DFT results

We ran HSE06+D3(BJ) on beta-Ge$_{3}$N$_{4}$ (0001) [P6$_{3}$/m] (thickness t = 4.7 Å) and found that its computed smallest direct gap is 1.316 eV.
We ran DFT-PBEsol on substitutional tin on the silicon site in tetragonal Si$_{2}$W (25% Sn-doped, under +2% (001) epitaxial strain) and found that its a is 3.266 Å, its c-axis length is 8.261 Å, its mean dopant–neighbour distance over the 10 closest atoms is 2.726 Å and its change in average atomic volume is 6.312 %.